DFT results

We ran HSE on a defect pair of a Si dopant on a Hf site and interstitial Li in monoclinic HfO2 (P2_1/c, No. 14) and found that its pair binding energy (Si_Hf (q = 0) + Li_i (q = +1) -> (Si_Hf–Li_i) (q = +1), isolated defects minus complex) is 1.09 eV.